Zr$_4$TiZn (P4/mmm); DFT-LDA; density of states within about 0.2 eV of the Fermi level: 1.308 states/eV per atom
Sc3AsTe (P21/m); GGA-PBEsol; bulk modulus: 77 GPa
Si8CGe7 (Pm), Ga substituting for Si (site 3 of 8), 1 in 16; r²SCAN; density of states within about 0.4 eV of the Fermi level: 0.129 states/eV per atom
TaRu$_3$Ni$_3$Al$_5$ (P4mm); r²SCAN; density of states within about 0.4 eV of the Fermi level: 0.491 states/eV per atom
Ni6In2C (P4/mmm); r²SCAN; lattice constant a: 3.811 Å; lattice constant c: 7.385 Å
Bi$_4$V$_2$O$_{11}$ (P$\bar{1}$), W substituting for vanadium (W$_{V}$), 1-in-4 replacement; HSE (remark: doubtful); calculated widest gap near the Fermi level: 2.439 eV
Cs$_2$NaVI$_6$ (P$\bar{3}$m1), neutral interstitial Ar atom (Ar$_{i}$), calculated in a cell of 30 atoms; r²SCAN; spin polarisation near the Fermi level: 81.84 %; net spin moment of the cell: 6 μB; largest spin moment on one atom: 2.033 μB
Ta$_3$NbMo$_4$ (P4/mmm), Hf substituting for Nb (Hf$_{Nb}$), 1-in-4 replacement; HSE; substitution energy: 0.67 eV
MnAl6 (Cmcm); GGA-PBEsol; density of states within about 0.4 eV of the Fermi level: 0.337 states/eV per atom
(10$\bar{1}$0)-oriented Ba$_2$Cu$_6$P$_3$ surface (P$\bar{6}$2m), slab thickness = 6.7 Å; HSE; calculated band gap: 0.00 eV
Bi$_2$Ti$_2$O$_7$ (bismuth pyrotitanate) (C2/m), (110) face, slab thickness = 5.6 Å; r2SCAN+D3(BJ); surface energy: 0.89 J/m²
BeOsSi (I4mm); SG4; static permittivity: 32.7
(110)-oriented VRuIrGa surface (F$\bar{4}$3m), slab thickness = 8.5 Å; MACE-MPA-0 (machine-learned potential); surface energy: 1.77 J/m²
Sc$_8$Al$_3$InSe$_4$ (R$\bar{3}$m); SevenNet-l3i5 (machine-learned potential) (remark: doubtful: the cell and its end members may not have kept one structure); energy of mixing from Sc2InSe and Sc2AlSe in the R-3m structure: -1.472 meV/atom
(10$\bar{1}$1)-oriented AlB2-type hafnium diboride surface, slab thickness = 19.2 Å; v2-sregTM; density of states within about 0.2 eV of the Fermi level: 0.156 states/eV per atom
La3Co3Sb (P63/m), Pb substituting for Sb, 1 in 4; HSE (remark: doubtful: the cells may be in different spin or electronic states, so their differences needn't come from the stated change); density of states within about 0.4 eV of the Fermi level: 0.581 states/eV per atom; spin polarisation near the Fermi level: -7.61 %; net spin moment of the cell: 16.77 μB; largest spin moment on one atom: 2.100 μB
TaW2Mo5 (P42/mmc); GGA-PBEsol; energy of formation: -0.08 eV per atom
InAlN2 (Pna21), (010) surface, 10.0 Å film; r²SCAN; surface energy: 1.96 J/m²
(010)-oriented IrNi$_5$ surface (Amm2), slab thickness = 7.6 Å; r²SCAN; mean distance to the nearest neighbour: 2.398 Å; distance between the film's outermost nuclei: 6.283 Å; shortest distance between two atoms: 2.353 Å
Ca$_2$Pt$_2$Ge (Fdd2); r²SCAN; volume: 21.4 Å³ per atom
Cd$_4$Zn$_4$Se$_7$Te (P3m1), Ag substituting for Cd (Ag$_{Cd}$) (site 3 of 4), 1-in-12 replacement; r²SCAN; lattice constant a: 4.158 Å; lattice constant c: 28.00 Å; mean distance from the doped site to its 4 nearest neighbours: 2.690 Å; change in volume per atom: -0.842 %
ZrPtGe (P6$_3$mc), Sn substituting for Ge (Sn$_{Ge}$), 1-in-12 replacement; r²SCAN; lattice constant a: 4.315 Å; lattice constant c: 6.770 Å; mean distance from the doped site to its 10 nearest neighbours: 2.912 Å; change in volume per atom: 1.176 %
(100)-oriented MoCo$_3$Ni$_4$ surface (I4/mmm), slab thickness = 3.5 Å; GGA-PBEsol (remark: doubtful); net moment: 0.43 μB per atom
TaCoAl$_5$ (P4/mmm), Pd substituting for Co (Pd$_{Co}$), 1-in-4 replacement; r2SCAN+rVV10; density of states within about 0.4 eV of the Fermi level: 0.446 states/eV per atom